Simulation summary

antiperovskite Gd3AlC by GGA-PBE => ΔHf -0.37 eV atom⁻¹
monoclinic Mo3Fe3AlGe (Pm) by GGA-PBEsol (remark: doubtful: it includes the strain energy of another functional's geometry) => ΔHf 0.01 eV atom⁻¹
monoclinic Ge3Si3N8 (Cc) by GGA-PBE => ΔHf -0.52 eV atom⁻¹
monoclinic Zr2WHfSi4 (Pm) by PET-OMat-S (machine-learned potential) => ΔHf -0.64 eV atom⁻¹